* Mg₄Bi₃ in R3c: DFT (PBE) E_f -0.17 eV/atom
* Lu₂Si₃O₉ in P6̄2m: r2SCAN+D3 E_f -3.27 eV/atom
* TaOF₃ (tantalum oxytrifluoride) in I4/m: r2SCAN+rVV10 E_f -3.32 eV/atom
* CsReCl5 in P4/mmm: r2SCAN+rVV10 E_f -1.25 eV/atom
* SrZn(CN2)2 in I-42d: DFT (r2SCAN) E_f -0.57 eV/atom
* ScInO3 in R-3: DFT (r2SCAN) E_f -2.82 eV/atom
* CeZr₂Si₂C in P4/mmm: DFT (PBE) E_f -0.66 eV/atom
* Li₃Zn₂ScS₅ in P3m1: DFT (r2SCAN) E_f -1.40 eV/atom
* LuNbOs2 in Fm-3m, no spin: DFT (r2SCAN) E_f -0.35 eV/atom
* LiCo2O3 in C2/m: hybrid DFT (HSE06) E_f -1.58 eV/atom
* Th₂AlAs in Pmmn, no spin: DFT (r2SCAN) E_f -0.96 eV/atom
* MnHfN2 in P2/c: DFT (r2SCAN) E_f -1.29 eV/atom